Simulation summary

Formula; Symmetry; Case; Theory; Remark; Result
amorphous In-Ga-Zn oxide (In:Ga:Zn = 5:1:6); -; Zn atom (bonded to 5 O at 2.01 to 2.17 Å), defect-free, quenched sample 6; HSE06 on r2SCAN geometries; "such values missed their lab check; a learned potential made the glass"; quadrupole coupling C_Q of ⁶⁷Zn 14.9 MHz
amorphous InZnO_x (In/Zn = 1/5); -; "O atom (of a hydroxyl; neighbours Zn at 1.97 Å (which has 5 O), Zn at 2.03 Å (5 O), Zn at 2.10 Å (5 O); H at 0.969 Å; 0.97 Å from the defect) at interstitial H (charge +1; as a hydroxyl; nearest metals Zn at 2.4 Å, Zn at 2.5 Å, Zn at 2.6 Å, Zn at 2.6 Å and Zn at 2.7 Å), spectrum broadened by 1 eV, photon energies calibrated using the experimental ZnO peak"; LAK with a full core hole on r2SCAN geometries; "not checked against measurements; a learned potential made the glass; includes a lasting rearrangement of the glass"; "peak cross-section of the O K-edge absorption (1st of 2 peaks) 1.03 Mb; peak cross-section of the O K-edge absorption (2nd of 2 peaks) 1.38 Mb"
monoclinic HfO₂; P2₁/c, no. 14; Ca atom occupying a Hf lattice site complexed with a Ta atom occupying a Hf lattice site, charge -1, atom: O with 1 Ta at 1.96 Å, 1 Hf at 2.01 Å and 1 Ca at 2.21 Å, 2.0 Å from the defect; r2SCAN; -; "Bader charge of O (ground state) -1.24 e; change in the Bader charge of O (from the perfect crystal) 0.05 e"
gas-phase protolysis Pt(MeCp)(CH3)3 + CH₃CH₂OH → Pt(CH₃CH₂O)(CH₃)₃ + MeCpH; -; MeCpH: 1-methylcyclopentadiene; transition-state theory with Eckart tunneling on r2SCAN-D4//ωB97X-D3(BJ); the same calculation in ωB97M-V missed its lab check on rates; "log10 of the rate constant in cm³ molecule⁻¹ s⁻¹ (100 °C, high-pressure limit) -25.9; log10 of the rate constant in cm³ molecule⁻¹ s⁻¹ (200 °C, high-pressure limit) -22.3; log10 of the rate constant in cm³ molecule⁻¹ s⁻¹ (300 °C, high-pressure limit) -20.8; log10 of the rate constant in cm³ molecule⁻¹ s⁻¹ (400 °C, high-pressure limit) -19.9"
zinc-blende ZnS; F-43m; Au on Zn's site, in its lowest form at each charge; DD-r2SCAN; not checked against measurements; "lowest principal value of the elastic dipole (positive if it expands the crystal) (charge 0) -0.4 eV; middle principal value of the elastic dipole (positive if it expands the crystal) (charge 0) 3.5 eV; highest principal value of the elastic dipole (positive if it expands the crystal) (charge 0) 5.3 eV"
Si at the Σ5 (310)[001] symmetric tilt grain boundary in bcc W; -; interstitial, 3.15 solute atoms per nm²; PBEsol + spin-orbit coupling + Landauer transport; "the same calculation in r2SCAN missed its lab check on pure metals' clean boundaries; the solute changed the boundary's structure; the functionals differ widely on the added resistance; may not be converged"; "specific resistance added to the clean boundary's -0.050 fΩ m²; specific resistance 1.19 fΩ m²; mean electron reflection probability 49.0 %; Landauer conductance per area 0.4112 ×10¹⁵ S/m²"
amorphous GaZnO_x (Ga/Zn = 2/1); -; O atom (neighbours Ga at 1.87 Å (which has 4 O), Ga at 1.89 Å (4 O), Ga at 1.92 Å (5 O)), quenched, defect-free, sample ID 6; HSE06 ΔSCF on r2SCAN geometries; "not checked against measurements; a learned potential made the glass"; core-level O 1s binding-energy shift (relative to its element's mean in the defect-free film) 0.50 eV
HfO₄Zr; Pc, no. 7; Ta atom occupying a Hf lattice site, polar orthorhombic phase, Hf and Zr in alternate (001) planes, charge -2, spin 1/2, about C1 symmetry, nucleus: O with 1 Ta at 2.06 Å, 1 Hf at 2.13 Å and 1 Zr at 2.15 Å, 2.06 Å from the atom with the most spin; HSE06; this charge is never the stable one; "principal ¹⁷O hyperfine value (smallest in size) 3.47 MHz; principal ¹⁷O hyperfine value (middle in size) 4.46 MHz; principal ¹⁷O hyperfine value (largest in size) -7.36 MHz; core-polarization part of the isotropic ¹⁷O hyperfine coupling 1.85 MHz"
diffusion of the pair of substitutional S and a vacancy on Al sites along the (211) twin boundary in θ-CuAl2; -; -; r2SCAN; not checked against measurements; segregation energy from the same defect in bulk CuAl2 (negative if bound) -0.58 eV
an extra F atom in amorphous WSi2; -; in one cell, at the most stable site, with nearby atoms Si 1.68, Si 2.22, Si 2.74 Å away, without zero-point energy; PBEsol on rescaled r2SCAN geometries; "not checked against measurements; a cell of the glass isn't fully settled; a learned potential made the glass"; solution energy at the most stable site (per atom, from F2 gas) -2.00 eV
amorphous InGaO_x (In/Ga = 1/2); -; "O atom (bonded to 3 Ga; 3.11 Å from the defect) at an O vacancy (charge +2; the missing O was bonded to 3 Ga; nearest metals Ga at 1.9 Å, Ga at 2.2 Å, Ga at 2.6 Å, In at 2.8 Å and Ga at 3.1 Å)"; r2SCAN; "such values missed their lab check; a learned potential made the glass; includes a lasting rearrangement of the glass"; "quadrupole coupling C_Q of ¹⁷O 4.77 MHz; field-gradient asymmetry η 0.71"
amorphous phase of In-Ga-Zn-O with 2:3:1 cation stoichiometry; -; "O atom (bonded to 1 In and 3 Ga; 3.96 Å from the defect) at interstitial H (charge +1; as a hydroxyl; nearest metals Ga at 2.3 Å, Ga at 2.6 Å, In at 2.6 Å, In at 3.0 Å and Ga at 3.0 Å)"; HSE06 on r2SCAN geometries; "such values missed their lab check; a learned potential made the glass"; quadrupole coupling C_Q of ¹⁷O 2.36 MHz
rutile GeO₂; P4₂/mnm, no. 136; Mo atom occupying a Ge lattice site, charge 0, spin 1, about D2h symmetry, nucleus: O with 2 Ge at 1.87 Å and 1 Mo at 1.97 Å, 1.97 Å from the atom with the most spin, mean of 2 alike; DD-PBE0 on HSE06 geometries; -; "isotropic ¹⁷O hyperfine coupling a 4.74 MHz; axial ¹⁷O hyperfine coupling b (A∥ = a + 2b) 1.56 MHz; quadrupole coupling eQVzz/h of ¹⁷O 5.01 MHz; net spin on the atom (in its Voronoi cell) 0.020 electrons"
reactant complex of the gas-phase abstraction Rh(cod)Cp + Br → Rh(cyclo[CH2CH2CHCHCH2CHCHCH])Cp + HBr; -; "doublet; cod: 1,5-cyclooctadiene"; ωB97X-D3(BJ); -; "entropy at 298 K and 1 bar relative to the separated reactants -122.0 J/(mol K); Rh-Br distance (additional bond between the two reactants) 2.76 Å; Rh-Br Mayer bond order (additional bond between the two reactants) 0.65; total Hirshfeld charge on the first reactant's atoms 0.41 e; net spin population on the first reactant's atoms 0.77"
wurtzite GaN; -; Au interstitial defect, charge +2, spin 1/2, about Cs symmetry, nucleus: Ga with 4 N at 1.89 to 1.93 Å, 1.89 Å from the atom with the most spin, mean of 2 alike; PBEsol on HSE06 geometries; -; "quadrupole coupling eQVzz/h of ⁶⁹Ga 19.5 MHz; net spin on the atom (in its Voronoi cell) -0.001 electrons"
AlAs₈Ga₇; F-43m, no. 216; Pb atom occupying an Al lattice site, ordered structure, atoms exchanged with the bulk elements; r2SCAN with HSE06 band edges; not checked against measurements; "formation energy with Fermi level in mid gap 2.00 eV; most stable charge with Fermi level in mid gap 1 e"
nitrogen dangling bond with three Ga neighbours plus an added F atom, near the interface of SiO₂ grown on the polar faces of GaN; -; 1.1 Å deep in GaN, interface 2, N-face (000-1) GaN/SiO₂; HSE06; "one site in one model; shallow levels aren't counted; a lower structure may be missing; the passivant doesn't stay bonded at the defect; the defect moves or rebonds away from this site; the carrier is trapped on other atoms nearby"; "stable charge with the Fermi level at the VBM of GaN 1 e; stable charge with the Fermi level at the CBM of GaN -2 e"
Int-1 in the hydrolytic cleavage of the Si-N bond of the silicon nitride model SiF₃-NHSiF₃ by water in solution; -; "3 further explicit waters, in pure water, associative path; at this point: adduct"; B3LYP-D4/C-PCM; -; "Si-N distance (bond to the leaving group) 1.734 Å; Si-O distance (new bond) 1.714 Å; angle between the new bond and the bond to the leaving group 123 degrees"
elementary step RuOF₄* → RuOF₃* + F* on Zn-covered Ru(0001) with 15.7 preadsorbed Zn atoms per nm²; -; lateral cell area: 1.02 nm²; harmonic transition-state theory on RPBE//rev-vdW-DF2; "the barrier may be far too high, as the path may not begin at the reactant's lowest pose; may be too fast, as any rise to the separated fragments isn't counted"; log10 of the reaction probability per collision from the gas (300 °C) 0.0
H₂* dissociation to 2 H* on the Rh(211) surface covered with 2.2 EtCp per nm²; -; lateral cell area: 1.78 nm²; r2SCAN+rVV10//rev-vdW-DF2; "not checked against measurements; it may split as it lands; the search may have missed a lower arrangement of the layer; the slab's lower magnetic state isn't used"; reaction energy (each species adsorbed separately) -1.08 eV
layered hexagonal (held flat) GaN with Sr on 12.5% of the cation sites and Hf on 12.5% of the cation sites; -; stress-free, one quasi-random Ga36Sr6Hf6N48 cell; r2SCAN+rVV10; -; "mean Bader charge of Ga 1.64 e; mean Bader charge of Hf 2.37 e; mean Bader charge of Sr 1.42 e; mean Bader charge of N -1.71 e"
clean C54-TiSi₂(001) slab; -; "F atom (bonded to C, and to Ti of the surface; F-C 1.57 Å, F-surface Ti 2.10 Å; one of 2 alike) of intact adsorbed hexafluorobutadiene, adsorption density 0.64 nm⁻²"; RPBE ΔSCF on r2SCAN+rVV10 geometries; "not checked against measurements; the thin slab distorts; the surface is metastable, as it has a lower form; at best metastable, as a reacted form is lower"; core-level F 1s binding-energy shift (relative to F bonded to C in gaseous C4F6, a mean over 2 such atoms, after adding the adsorbate-free surface's work function) -4.92 eV
aqueous oxidation of the Si-H bond of SiF3-H by peracetic acid with HF; -; 3 additional explicit water molecules, 1 M preassociated etchant, stepwise oxidation; ωB97M-V/SMD//B3LYP-D4; this method missed its lab check; "electronic energy of the reactant complex relative to the separated reactants -27.8 kJ/mol; electronic energy of the first transition state relative to the separated reactants (Si-O forms and 3 H transfers) -11.0 kJ/mol; electronic energy of the first intermediate relative to the separated reactants (adduct) -28.4 kJ/mol; electronic energy of the second transition state relative to the separated reactants (Si-F forms and H transfer) -11.2 kJ/mol; electronic energy of the second intermediate relative to the separated reactants (adduct) -28.2 kJ/mol; electronic energy of the third transition state relative to the separated reactants (H-O forms, Si-H breaks and O-O breaks) 9.6 kJ/mol"
cubic AsGa; -; B atom occupying a Ga lattice site complexed with an As vacancy, total spin moment of 0 μB in the +1 charge state and 1 μB in the 0 charge state, with a metastable structure in the 0 charge state; HISS + one-dimensional multiphonon theory with HSE06 coupling; "from an extrapolated curve; other routes probably dominate; such values missed their lab check badly, and real capture can be far faster"; direct multiphonon capture cross-section at 300 K (hole capture at charge 0) 4.4e-23 cm²
single Y atom adsorbed on Ti(0001); -; -; RPBE; the same calculation in r2SCAN+rVV10 missed its lab check on metal adatoms; adsorption energy from the free atom (negative if bound) -4.177 eV
amorphous InGaO_x (In/Ga = 1/1); -; "O atom (bonded to 2 In and 1 Ga; 2.96 Å from the defect) at an O vacancy (charge +2; the missing O was bonded to 3 In and 1 Ga; nearest metals In at 2.4 Å, In at 2.5 Å, Ga at 2.7 Å, In at 2.7 Å and Ga at 3.2 Å)"; r2SCAN; "not checked against measurements; a learned potential made the glass; the structure isn't a minimum in HSE06; without the cell's charged background, about 0.2 eV higher per unit of positive charge; with the core hole its sign may differ"; "initial-state O 1s binding-energy shift (relative to its element's mean in the defect-free film) -0.21 eV; initial-state O 1s binding-energy shift (relative to the same atom without the defect) -0.04 eV"
zinc-blende AsB; -; As on the B site complexed with a H interstitial defect, charge state 0, C_3v symmetry; PBEsol at r2SCAN's lattice; -; bond length H-As (at the defect, 64-site cell, one k-point) 1.626 Å
pristine (111) facet of Pt; -; ordered monolayer of the carboxylic acid C11H5F17O2 (R-COOH → RCOO* + ½ H2, R = 1H,1H,2H,2H-perfluorodecyl), packing density 3 molecules/nm², 1 per supercell; r2SCAN+rVV10 on rev-vdW-DF2 geometries; "this kind of calculation missed its lab check; such changes were mostly too negative"; change in work function on coating -0.04 eV
amorphous phase of In-Ga-Zn-O with 1:3:2 cation stoichiometry; -; "Zn atom (bonded to 4 O; 3.95 Å from the defect) at an O vacancy (charge 0; the missing O was bonded to 1 In, 2 Ga and 1 Zn; nearest metals In at 1.6 Å, Ga at 2.0 Å, Zn at 2.1 Å, Ga at 2.2 Å and Zn at 3.6 Å)"; LAK on r2SCAN geometries; "such values missed their lab check; a learned potential made the glass"; quadrupole coupling C_Q of ⁶⁷Zn 41.3 MHz
Ru_2 adsorbed on pristine rutile TiO₂(110); -; lowest-energy isomer identified, without surface reaction; r2SCAN+rVV10; "this method missed its lab check; the intact adatom is only metastable; depends on the slab's thickness"; "binding energy per atom against isolated adatoms (positive if bound) 0.98 eV; energy to detach one atom as an isolated adatom 1.97 eV"
interstitial O atom in the vicinity of the a-HfO₂/a-InGaZn₄O₇ interface; -; 0.3 Å into a-HfO₂ from interface 2, q = +2: 1 O neighbours, q = -2: 1 Hf + 1 In + 1 Zn neighbours; HSE06; "one site in one model; a metastable level; includes a wider rearrangement of the stack; not converged with the cell's size; this method missed its lab check; includes rebonding"; "vertical level above valence band of amorphous InGaZn4O7 (charge -2 to -1) 0.38 eV; relaxation energy after the vertical transition (charge -2 to -1) 1.39 eV; mass-weighted displacement ΔQ between the charge states (-1/-2) 6.7 amu^½ Å"
6-coordinate surface site on α-AlF₃(01-12); -; reaction Al(CF3COO)* + 2 F* → Al vacancy + AlF2(CF3COO)(g) at a top Al atom (originally bonded to 6 F), A = 1.92 nm² per surface cell; r2SCAN+rVV10; not checked against measurements; desorption energy of the etch product 6.59 eV